Computed values

According to DFT (LDA), Hg4Se3S [P-43m] has a V/N of 26.7 Å³/atom. At the PET-OMAD-S (machine-learned potential) level, MoN2 [P63/mmc] (+1.2% uniaxial strain along [11-20]) shows a V/N of 9.4 Å³/atom.